{"formula": "Cs1 La3 Te4", "sg": "R3̄m, #166", "xc": "r2SCAN", "magnetic moment per atom [μ_B/atom]": 0.00}
{"formula": "Ti3Ta2Sb", "sg": "P4/mmm", "xc": "PBEsol", "magnetic moment per atom [μ_B/atom]": 0.00}
{"formula": "Li5 O6 Re1", "sg": "P3₁12, #151", "xc": "r2SCAN", "magnetic moment per atom [μ_B/atom]": 0.00}
{"formula": "Br1 Er1 O1", "sg": "P4/nmm, #129", "xc": "r2SCAN+rVV10", "remark": "4f moments left out", "magnetic moment per atom [μ_B/atom]": 0.00}
{"formula": "Ba3 Hf1 O5", "sg": "P4/mmm, #123", "xc": "r2SCAN+rVV10", "magnetic moment per atom [μ_B/atom]": 0.00}
{"formula": "In1 Pd2 Sb1", "sg": "Fm3̄m, #225", "xc": "HSE06", "magnetic moment per atom [μ_B/atom]": 0.00}
{"formula": "O16 Sb5 Ta3", "sg": "P1, #1", "xc": "r2SCAN", "magnetic moment per atom [μ_B/atom]": 0.00}
{"formula": "Li4Ge3Te6", "sg": "C2", "xc": "r2SCAN+rVV10", "magnetic moment per atom [μ_B/atom]": 0.00}
{"formula": "La1 Pd1 Si1", "sg": "P6̄m2, #187", "xc": "PBEsol", "magnetic moment per atom [μ_B/atom]": 0.00}
{"formula": "Ir1 Re1 Si2", "sg": "P2₁, #4", "xc": "r2SCAN", "magnetic moment per atom [μ_B/atom]": 0.00}
{"formula": "Te₂O₅ (ditellurium pentoxide)", "sg": "P2₁, #4", "xc": "r2SCAN", "magnetic moment per atom [μ_B/atom]": 0.00}
{"formula": "Bi1 Ca3 F4", "sg": "P4/mmm, #123", "xc": "r2SCAN", "magnetic moment per atom [μ_B/atom]": 0.00}
{"formula": "wurtzite-derived zinc antimony nitride", "sg": "Cmc2₁, #36", "xc": "HSE06", "magnetic moment per atom [μ_B/atom]": 0.00}
{"formula": "Ti3ZnN", "sg": "Pm-3m", "xc": "PBEsol", "magnetic moment per atom [μ_B/atom]": 0.00}
{"formula": "I1 S1 Y1", "sg": "Pmmn, #59", "xc": "r2SCAN+D4", "magnetic moment per atom [μ_B/atom]": 0.00}
{"formula": "Ba2 Cd1 O7 Si2", "sg": "P4̄2₁m, #113", "xc": "r2SCAN", "magnetic moment per atom [μ_B/atom]": 0.00}
{"formula": "TlCl3", "sg": "C2/m", "xc": "r2SCAN+rVV10", "magnetic moment per atom [μ_B/atom]": 0.00}
{"formula": "Ba5 Ge2 Tl1", "sg": "I4/mcm, #140", "xc": "r2SCAN", "magnetic moment per atom [μ_B/atom]": 0.10}
{"formula": "Ba1 Br1 I3", "sg": "P2₁, #4", "xc": "r2SCAN+rVV10", "magnetic moment per atom [μ_B/atom]": 0.00}
{"formula": "As3 Cs3 Ge1 Li2", "sg": "P6̄2m, #189", "xc": "r2SCAN+rVV10", "magnetic moment per atom [μ_B/atom]": 0.00}
{"formula": "Al6 Na1 Sc1", "sg": "Fm3̄m, #225", "xc": "PBEsol", "magnetic moment per atom [μ_B/atom]": 0.00}
{"formula": "Pb3InTe4", "sg": "R-3m", "xc": "r2SCAN+rVV10", "magnetic moment per atom [μ_B/atom]": 0.00}
{"formula": "B2 C2 Li1", "sg": "P3̄m1, #164", "xc": "r2SCAN", "magnetic moment per atom [μ_B/atom]": 0.00}
{"formula": "Mg1 P2 Zn2", "sg": "Pmn2₁, #31", "xc": "r2SCAN", "magnetic moment per atom [μ_B/atom]": 0.00}
{"formula": "Hg1 N1 Zr2", "sg": "P6₃/mmc, #194", "xc": "r2SCAN", "magnetic moment per atom [μ_B/atom]": 0.00}
{"formula": "Fe1 Ga1 K2 Te4", "sg": "I4̄2m, #121", "xc": "r2SCAN+rVV10", "magnetic moment per atom [μ_B/atom]": 0.00}
{"formula": "Hg2 Na3 Pb2 Tm1", "sg": "R3̄m, #166", "xc": "r2SCAN", "remark": "4f moments left out", "magnetic moment per atom [μ_B/atom]": 0.00}
{"formula": "Ge1 Sb1 Te3 Tl1", "sg": "P3m1, #156", "xc": "r2SCAN+rVV10", "magnetic moment per atom [μ_B/atom]": 0.00}
{"formula": "BaYS2", "sg": "R-3m", "xc": "r2SCAN", "magnetic moment per atom [μ_B/atom]": 0.00}
{"formula": "AgTaO₃ (silver tantalate)", "sg": "F4̄3m, #216", "xc": "r2SCAN", "magnetic moment per atom [μ_B/atom]": 0.00}
{"formula": "Fe2 Ir1 Ni1", "sg": "I4/mmm, #139", "xc": "r2SCAN", "magnetic moment per atom [μ_B/atom]": 0.00}
{"formula": "Be2 Ni1 Ti1", "sg": "P4/mmm, #123", "xc": "r2SCAN", "magnetic moment per atom [μ_B/atom]": 0.24}